* monoclinic zirconium dioxide, Rh_Zr center, charge -3, atom: Zr with 7 O at 2.07 to 2.32 Å and 1 Rh at 2.72 Å, 2.7 Å from the defect: r2SCAN ΔSCF (remark: such values missed their lab check, which had only other elements) Zr 3d XPS chemical shift relative to the defect-free host -1.06 eV, initial-state Zr 3d binding-energy shift with respect to the pristine crystal -0.71 eV, final-state term of the Zr 3d CLS (referenced to the defect-free bulk) -0.35 eV